{"compound": "Au5Cr", "space_group": "Pmmm, No. 47", "method": "PBEsol", "remark": "doubtful: it relaxed to a cell whose proportions differ from the given one's by over 8%", "ΔEf [eV per atom]": 0.05}
{"compound": "W2TiC2", "space_group": "Immm, No. 71", "method": "BEEF-vdW", "ΔEf [eV per atom]": -0.32}